First-principles data

With detailed balance with unit sticking on rev-vdW-DF2, we obtain for atomic Br adsorbate/Mo(111) system (remark: this method missed its lab check on binding energies) a log10 of the thermal desorption rate constant k<sub>des</sub> in s⁻¹ at 200 °C of -29.1, a log10 of the thermal desorption rate constant k<sub>des</sub> in s⁻¹ at 300 °C of -21.6 and a log10 of the thermal desorption rate constant k<sub>des</sub> in s⁻¹ at 400 °C of -16.4.